1. polar orthorhombic (Pca21) Hf0.5Zr0.5O2 with Sc on 6.25% of the cation sites and compensating vacancies on 1.56% of the O sites, (001) film at +3% biaxial strain, one quasi-random Hf15Zr15Sc2O63 cell: r2SCAN+rVV10 mean Born effective charge of Sc 3.92 e, mean Born effective charge of Hf 5.21 e, mean Born effective charge of Zr 5.29 e, mean Born effective charge of O -2.62 e